DFT results

With DFT (r2SCAN), we obtain for In₄PdNi₃Sr₄ (Pm) a mean density of states in a window of roughly ±0.4 eV centred on EF of 0.612 states/eV per atom.